Calculated properties

According to r²SCAN + harmonic transition-state theory, Ge_2O≡Ge dangling bond near the Ge(001)/GeO$_{2}$ interface (0.9 Å into the Ge from interface 1, total charge 0, reaction: Ge-H + NH3 → Ge-NH2 + H2) (remark: one path at one site in one model; the bonds that change differ from those named; an end point may not be fully relaxed; may include a change elsewhere in the stack; more than one step, with one saddle converged; the path dips below its start; only H's modes are counted; no tunnelling; not checked against measurements) has a factor by which the forward reaction is faster with hydrogen than with deuterium at 125 °C of 6.8 and a factor by which the forward reaction is faster with hydrogen than with deuterium at 400 °C of 3.1.
According to LDA, polar orthorhombic Hf$_{0.5}$Zr$_{0.5}$O$_{2}$ (space group Pca2₁) (clamped to the polar phase's (011) plane at -3% biaxial strain, in its own lowest orientation, one quasi-random Hf16Zr16O64 cell) (remark: not checked against measurements) has an energy referenced to the polar Pca21 film of 0.0 meV per formula unit.
According to r²SCAN+rVV10, initially bare Si$_{0.5}$Ge$_{0.5}$(100)-p(2×2) with buckled dimers after adsorption of 13.1 O per nm² (1.23 nm² cell) (remark: a rebuilt layer, which a real surface needn't reach; one random arrangement of the alloy; this method missed its lab check on level shifts) has a surface-modification-induced change in vacuum level relative to the electrostatic potential at the slab center of -0.53 eV.
At the LC-ωPBE-D3(BJ)/SMD//B3LYP-D4 level, Si-Br bond scission by HF in the halogen-etched Si model cluster Si(SiH$_{3}$)$_{3}$-Br in water (6 further explicit waters, etchant at 1 mol/L, associative path) (remark: this method missed its lab check; the change with temperature is unreliable; rough, as its top isn't a saddle) shows a base-10 logarithm of the per-bond Eyring rate in s⁻¹ at 80 °C and an etchant concentration of 1 mol L⁻¹ of 6.2.
At the level of a mean-field microkinetic model on optB88-vdW//rev-vdW-DF2 (worse than guessing on published processes), Ti$_{5}$Si$_{3}$ thermal ALD with alternating TiCl$_{4}$ and SiH$_{2}$I$_{2}$ pulses, TiCl$_{4}$ first, on Ti$_{5}$Si$_{3}$(0001) with mixed Si–Ti termination (doses: 10 Pa for 2 s then 100 Pa for 10 s, with 5 s purges) (remark: this model missed its lab check; some by-products' volatility is assumed; etching; that may be false, as this functional puts deposition too far uphill; etching may be this functional's error) shows a net Si loading per cycle at T = 300 °C of -0.36 atoms/nm² and a net Ti loading per cycle at T = 300 °C of -0.60 atoms/nm².
At the rev-vdW-DF2 level, *Mo(CH$_{2}$CHCHCH$_{2}$)$_{3}$ → *Mo(CH$_{2}$CHCHCH$_{2}$)$_{2}$(CH$_{2}$CHCCH$_{2}$) + *H on Mo(110) predosed with oxygen to 11.4 atoms nm⁻² (1.75 nm² cell) (remark: the layer has a lower arrangement that the search missed; the barrier may be far too high, as the path may not begin at the reactant's lowest pose; the layer rearranges into a higher form than its reference, and a lower one may exist) shows a TS C···H distance (bond cleavage) of 1.71 Å, a magnitude of the imaginary frequency at the transition state in the rigid-slab approximation of 809 cm⁻¹, a net charge on the adsorbate at the saddle point (Bader partitioning) of -0.41 e and a ZPE correction to the forward barrier of -0.19 eV.
At the LAK with a full core hole on r²SCAN geometries level, an O atom (neighbours Ga at 1.86 Å (which has 5 O), In at 2.07 Å (4 O), In at 2.16 Å (5 O); 2.78 Å from the defect) at an O vacancy (charge 0; the missing O was bonded to 3 In and 1 Ga; nearest metals Ga at 1.6 Å, In at 2.1 Å, In at 2.3 Å, In at 2.6 Å and In at 3.2 Å) in amorphous In-Ga oxide (In:Ga = 1:1) (1 eV broadening, energy scale calibrated to ZnO's measured peak) (remark: such values missed their lab check; a learned potential made the glass) shows a X-ray absorption onset E$_{onset}$ at the O K edge (0.25 Mb criterion) of 531.51 eV, a normalized first moment of the O K-edge XAS spectrum over 528–548 eV of 538.44 eV, an energy position of peak 1 of 2 in the O K-edge X-ray absorption near-edge structure of 533.9 eV and a hν at the 2nd of 2 O K-edge absorption maxima of 538.5 eV.
According to PBE0-D3(BJ) on r²SCAN+rVV10 geometries, the reaction Sn-O + H2 → Sn-H + H-O of one molecule with one Sn-O bond in amorphous SnO2 (at one 1.93 Å bond picked for a low transition state and for a low product, with the attacked Sn bonded to 5 O, and the leaving O to 2 Sn at an angle of 128° to the bond) (remark: not checked against measurements; a learned potential made the glass; the search is unsure in glasses with a metal) has an energy of the molecular precursor state relative to the gas-phase molecule plus the empty glass of 0.28 eV.
According to optB88-vdW//rev-vdW-DF2, Si$_{2}$Cl$_{6}$/NiSi$_{2}$(111) (Si termination, CH$_{2}$CHCH$_{2}$ precoverage 5.2 nm⁻²) (1.15 nm² cell) (remark: the same calculation in rev-vdW-DF2 missed its lab check on clean surfaces; the surface itself rearranges; the layer has a lower arrangement that the search missed; the search may have missed a lower arrangement of the layer) has an adsorption energy E$_{ads}$ (negative = bound) of -0.89 eV and an adsorption energy difference from the bare surface (positive if weaker) of -0.23 eV.
According to G0W0@ωB97X-D3(BJ)//ωB97X-D3(BJ), gaseous Ta(CF3)Cl4 (name: tetrachloro(trifluoromethyl)tantalum) (remark: not checked against measurements) has a vertical ionization energy from occupied level 1 (counted from the HOMO, degenerate levels as one) of 11.3 eV, a vertical ionization energy from occupied level 2 (counted from the HOMO, degenerate levels as one) of 12.0 eV, a vertical ionization energy from occupied level 3 (counted from the HOMO, degenerate levels as one) of 12.3 eV, a vertical ionization energy from occupied level 4 (counted from the HOMO, degenerate levels as one) of 12.6 eV, a vertical ionization energy from occupied level 5 (counted from the HOMO, degenerate levels as one) of 13.1 eV and a vertical ionization energy from occupied level 6 (counted from the HOMO, degenerate levels as one) of 13.1 eV.
According to HSE06, a V_O–H complex near the SiO$_{2}$/polar GaN interface (1.2 Å into the amorphous SiO2 from interface 1, the Ga face, (0001), of GaN against SiO2) (remark: one site in one model) has a net spin moment, q = -1 of 0.00 μ_B, a shortest interatomic distance from the H atom to a bonded neighbour, Si, charge state -1 of 1.684 Å and an atomic charge of H in the intrinsic atomic orbital basis, charge state -1 of -0.15 e.
At the harmonic transition-state theory on optB88-vdW//rev-vdW-DF2 level, Si(CH$_{3}$)$_{3}$(OH)(ads) → Si(CH$_{3}$)$_{2}$(OH)(ads) + CH$_{3}$(ads) on W(110) (remark: the same calculation in rev-vdW-DF2 missed its lab check on barriers) shows a log10 k$_{f}$(200 °C) in s⁻¹ of 2.2, a log10 k$_{f}$(300 °C) in s⁻¹ of 3.8, a log10 k$_{f}$(400 °C) in s⁻¹ of 5.0, a log10 of the reverse reaction rate per site in s⁻¹ at unit coverages and 300 °C of -1.9 and a common logarithm of the reaction probability per molecule striking the surface from the gas at 300 °C of -3.6.
According to rev-vdW-DF2//r²SCAN+rVV10, the reaction N-TaCl4* + NH2 → N-TaCl3(NH2)* + Cl (ligand's substitution by a radical; following N-H* + TaCl5 → N-TaCl4* + HCl; the grafted Ta is bonded to one N of the surface) on θ-phase TaN(0001) with one monolayer of NH occupying the lattice sites of the next N layer (0.89 nm² cell) (remark: not checked against measurements; its electronic state is in doubt) has an E$_{ads}$ before reaction (negative = bound) of -1.26 eV, a reaction energy after desorption of the gaseous product, relative to the separated reactants of 0.31 eV, a reaction energy to the adsorbed product state, referenced to the separated reactants, before desorption of -1.83 eV and a desorption energy of the gaseous product of 2.13 eV.
At the r²SCAN+rVV10 level, acetylacetone (enol) adsorbed on InP(100)-(2×2), ending in P dimers with one H each (coverage 0.72 per nm², intact) shows a Bader charge on the adsorbate (net, positive for electron loss) of -0.05 e and a ΔE$_{vac}$ on adsorption of -0.81 eV.
At the harmonic transition-state theory on r²SCAN+rVV10//rev-vdW-DF2 level, H elimination from adsorbed SiH$_{2}$I$_{2}$ to adsorbed SiHI$_{2}$ on Si-terminated IrSi(011) (lattice axes b < a < c) carrying 5.1 F/nm² (1.57 nm² cell) (remark: the same calculation in rev-vdW-DF2 missed its lab check on clean surfaces' barriers; it may split as it lands; the saddle is mainly another motion than the bond's breaking) shows a log10 k$_{f}$(200 °C) in s⁻¹ of 11.8, a log10 k$_{f}$(300 °C) in s⁻¹ of 11.9 and a log10 k$_{f}$(400 °C) in s⁻¹ of 12.0.
At the HSE06 level, an N vacancy near the interface of SiO2 on Si3N4 (model 2) (2.2 Å into the amorphous Si3N4 from interface 2, at a site bonded to 3 Si) (remark: one site in one model) shows a net spin moment, q = -2 of 1 μ_B, a closest Si–Si distance across the vacancy at charge -2 of 3.44 Å and a peak single-atom spin from Hirshfeld population analysis, on Si, in the -2 charge state of 0.46 μ_B.
According to harmonic transition-state theory on RPBE//rev-vdW-DF2, the surface step Ir(acac)(CO)$_{2}$* → Ir(CO)$_{2}$* + acac* on the iridium (211) surface predosed with 4.4 Al per nm² (1.82 nm² cell, acac: acetylacetonate) (remark: no saddle, as the path falls straight to the products; may be too fast, as any rise to the separated fragments isn't counted) has a common logarithm of the reaction probability per molecule striking the surface from the gas at 300 °C of 0.0.
According to BEEF-vdW on rev-vdW-DF2 geometries, an ordered monolayer of the phosphonic acid C12H27O3P (R-PO(OH)2 → RPO3H* + H*, R = dodecyl, H* on a surface anion) on adsorbate-free RuO$_{2}$(110) (3.4 molecules per nm², 2 per cell) (remark: not checked against measurements; r2SCAN+rVV10's magnetism here may be an artefact; a proton has passed between the heads, so the equation gives their average form; without spin, though the layer may be magnetic) has an energy of reaction per attached molecule starting from the unfunctionalised substrate and the gas (negative if downhill) of -3.10 eV.
At the r²SCAN level, a Ga atom (bonded to 4 O; 3.88 Å from the defect) at interstitial H (charge -1; as a hydroxyl; nearest metals Ga at 2.4 Å, Ga at 2.5 Å, Ga at 2.7 Å, Ga at 2.9 Å and Ga at 3.2 Å) in amorphous form of Ga$_{2}$O$_{3}$ (remark: such values missed their lab check; a learned potential made the glass; metals trap two of the electrons; includes a lasting rearrangement of the glass) shows a ⁷¹Ga QCC (C_Q) of 15.4 MHz and a η$_{Q}$ of 0.89.
According to HSE06 ΔSCF on r²SCAN+rVV10 geometries, a surface O atom (bonded to 3 Hf, and to N of the adsorbate; 1.2 Å below the adsorbate-free surface's top heavy atom) beside intact adsorbed NH on hydroxylated m-HfO$_{2}$($\bar{1}$11) slab with 2.3 singly coordinated and 2.3 bridge-bonded OH groups per nm² of surface (coverage 0.76 per nm²) (remark: its lab check passed, but had no case like this) has an O 1s binding energy (referenced to the vacuum level of the adsorbate-free surface, calibrated to one measured line) of 537.14 eV and an O 1s core-level shift with respect to the substrate line of 1.95 eV.
According to PW6B95-D3(BJ)//ωB97X-D3(BJ), the exchange reaction MoF$_{6}$(g) + Ga(CH$_{3}$)$_{3}$(g) → Mo(CH$_{3}$)F$_{5}$(g) + Ga(CH$_{3}$)$_{2}$F(g) (remark: not checked against measurements) has a molar reaction enthalpy Δ$_{r}$H at T = 298 K of -14.0 kJ/mol.
According to r²SCAN+rVV10, the band of the Si-O stretch of OH bonded to Si (mixed with the bend of OH bonded to Si; motion of the slab's own bonds; the higher in wavenumber of 2 such; 2 modes per cell) at the reacting site before the step O-H* + (O)2MoCl3* → (O)3MoCl2* + HCl (earlier: MoCl5 binds at O-H and loses Cl as HCl, then the grafted group loses Cl as HCl to another O-H) on amorphous SiO$_{2}$ with a surface OH density of 4.1 nm⁻² (1.5 nm² cell) (remark: such values missed their lab check in r2SCAN+rVV10; one small patch, and a learned potential made the glass; noisy force constants) has an intensity-weighted band centre (harmonic) of 930 cm⁻¹ and an ω$_{harm}$ (D in place of H) of 926 cm⁻¹.
At the DD-r²SCAN level, V$_{\mathrm{O}}$–Y$_{\mathrm{Zr}}$ in ordered Hf$_{0.5}$Zr$_{0.5}$O$_{2}$ (Pc, #7) (on the O site with 1 Hf + 2 Zr neighbours at a mean 2.11 Å, net spin 0 μB at charge +1 and 1 μB at charge 0) (remark: such values missed their lab check) shows a vertical emission energy for radiative capture of an electron by the defect in charge state +1 of 0.90 eV and a Franck-Condon photoionization energy for electron release from charge 0 of 3.31 eV.
According to RPBE on rescaled PBEsol geometries, the tin impurity atom on the (111) facet of Co (cobalt) (Fm$\bar{3}$m, #225) (unreconstructed, with the B step (close-packed, with a triangular microfacet), on the vicinal (332) surface with terraces 11.3 Å wide, one Sn per 7.3 Å of step, with Sn in place of a step-edge Co atom) has a magnetic moment on the Sn atom of 0.1 μ_B.